MnFe<sub>2</sub>Pd (space group P-6m2)
functional: MACE-MPA-0 (machine-learned potential)
lowest optical phonon at the zone centre (negative if imaginary): 74.02 cm⁻¹